Calculated properties

r2SCAN+D3(BJ) predicts that C14H4S12 (space group P21) (-1.6% uniaxial strain along [100]) (remark: doubtful: the cell isn't fully relaxed) has a strain energy of 0.324 meV atom⁻¹ and a σ (uniaxial, tension positive) of -0.489 GPa.
PET-OMat-S (machine-learned potential) gives Rb₂GeBr₂I₂ (space group I4/mmm) (under biaxial strain of -2% in the (001) plane) a strain energy of 4.155 meV atom⁻¹ and a mean in-plane normal stress in the tension-positive convention of -0.846 GPa.
r2SCAN meta-GGA gives hexagonal Co₃N (under biaxial strain of -1.5% in the (112̄0) plane) (remark: doubtful) a strain energy of 5.071 meV atom⁻¹ and a mean in-plane normal stress in the tension-positive convention of -5.739 GPa.
PET-MAD-S 1.6 (machine-learned potential) gives ordered In₀.₆₂₅Al₀.₁₂₅Ga₀.₂₅P₀.₁₂₅As₀.₈₇₅ (space group Pm) (-4.5% (100) biaxial strain, out-of-plane dimension fixed) a strain energy of 51.59 meV atom⁻¹ and a mean in-plane normal stress in the tension-positive convention of -7.811 GPa.
r2SCAN meta-GGA gives K₃TeO₃F₃ (space group R3) (under biaxial strain of +1.5% in the (0001) plane) a strain energy of 1.356 meV atom⁻¹ and a mean in-plane normal stress in the tension-positive convention of 1.055 GPa.
rVV10 predicts that C₁₀H₁₂N₂O₈S₂ (space group P1̄) (under biaxial strain of +2% in the (001) plane) has a strain energy of 0.420 meV atom⁻¹ and a mean in-plane normal stress in the tension-positive convention of 0.316 GPa.
PET-OMat-S (machine-learned potential) predicts that Ga₂BeTe₄ (space group I4̄) (+2% (001) biaxial strain, out-of-plane dimension fixed) has a strain energy of 5.372 meV atom⁻¹ and a mean in-plane normal stress in the tension-positive convention of 1.392 GPa.
DFT (PBEsol) gives LuY₃La₂O₉ (space group P3m1) ([0001] axis strained uniaxially by -1.2%) a strain energy of 0.785 meV atom⁻¹ and a σ (uniaxial, tension positive) of -1.325 GPa.
GAM predicts that In7GaP2As6 (space group Pmm2) (+2% biaxial strain in the (001) plane, other dimensions held) has a strain energy of 6.773 meV atom⁻¹ and a mean in-plane normal stress in the tension-positive convention of 1.840 GPa.
SevenNet-l3i5 (machine-learned potential) gives Ni₇Si (space group Fm3̄m) ([111] axis strained uniaxially by -1.2%) a strain energy of 1.335 meV atom⁻¹ and a σ (uniaxial, tension positive) of -3.325 GPa.
MACE-MPA-0+D3(BJ) (machine-learned potential) predicts that Ba₂OTe (space group P4/nmm) (under biaxial strain of -3% in the (001) plane) has a strain energy of 19.60 meV atom⁻¹ and a mean in-plane normal stress in the tension-positive convention of -3.465 GPa.
PET-MAD-S 1.6 (machine-learned potential) predicts that SnHgNa₂S₂Te₂ (space group Fmm2) ([001] axis strained uniaxially by +0.5%) has a strain energy of 0.052 meV atom⁻¹ and a σ (uniaxial, tension positive) of 0.106 GPa.
BLYP predicts that Te (space group P3₁21) ([0001] axis strained uniaxially by +1.2%) has a strain energy of 0.650 meV atom⁻¹ and a σ (uniaxial, tension positive) of 0.409 GPa.
PET-OMat-S (machine-learned potential) predicts that Y₃SiN (space group Cmcm) (under biaxial strain of +1% in the (001) plane) has a strain energy of 1.763 meV atom⁻¹ and a mean in-plane normal stress in the tension-positive convention of 1.361 GPa.
PET-MAD-S 1.6 (machine-learned potential) gives cubic antiperovskite SnBa₃O (under biaxial strain of -3% in the (001) plane) a strain energy of 16.73 meV atom⁻¹ and a mean in-plane normal stress in the tension-positive convention of -2.886 GPa.
MACE-MPA-0 (machine-learned potential) predicts that Ga₂AlCu₄BS₈ (space group C2) (-1.5% (001) biaxial strain, out-of-plane dimension fixed) has a strain energy of 4.808 meV atom⁻¹ and a mean in-plane normal stress in the tension-positive convention of -2.993 GPa.
MACE-MPA-0 (machine-learned potential) predicts that ZrBaN₂ (space group R3̄m) (under biaxial strain of -0.8% in the (101̄0) plane) has a strain energy of 1.873 meV atom⁻¹ and a mean in-plane normal stress in the tension-positive convention of -2.369 GPa.
DFT (PBEsol) gives Al₄Co₃ (space group I4/mmm) (under biaxial strain of +0.75% in the (001) plane) a strain energy of 0.805 meV atom⁻¹ and a mean in-plane normal stress in the tension-positive convention of 1.466 GPa.
LAK gives YGe₂TaO₈ (space group I4̄m2) ([001] axis strained uniaxially by +4.5%) a strain energy of 24.62 meV atom⁻¹ and a σ (uniaxial, tension positive) of 14.50 GPa.
MACE-MPA-0 (machine-learned potential) predicts that IrBa₃O₆ (space group C2/m) (under biaxial strain of -2.4% in the (010) plane) has a strain energy of 7.984 meV atom⁻¹ and a mean in-plane normal stress in the tension-positive convention of -3.198 GPa.
PET-OMat-S (machine-learned potential) gives chalcopyrite CdSiAs₂ (space group I4̄2d) (under biaxial strain of -1.5% in the (100) plane) a strain energy of 2.947 meV atom⁻¹ and a mean in-plane normal stress in the tension-positive convention of -1.311 GPa.
DFT (PBEsol) gives ordered In₀.₈Al₀.₂As (space group Cm) (under biaxial strain of -1.5% in the (100) plane) a strain energy of 4.252 meV atom⁻¹ and a mean in-plane normal stress in the tension-positive convention of -1.688 GPa.
r2SCAN meta-GGA predicts that Hg4Se3Te (space group R3m) (-1% biaxial strain in the (0001) plane) has a strain energy of 1.571 meV atom⁻¹ and a mean in-plane normal stress in the tension-positive convention of -0.794 GPa.
DFT (PBEsol) predicts that Cu2HgSnSSe3 (space group Cm) (-0.5% uniaxial strain along [001]) has a strain energy of 0.126 meV atom⁻¹ and a σ (uniaxial, tension positive) of -0.308 GPa.